G₀W₀@PBEsol gives Ga$_4$N$_5$Zn [I$\bar{4}$] (start: PBEsol) a quasiparticle weight Z at the Fermi level by G0W0 from PBEsol of 0.6, a narrowing of the bands at the Fermi level by G0W0 from PBEsol of 0.00 % and an occupied bandwidth by G0W0 from PBEsol of 6.87 eV.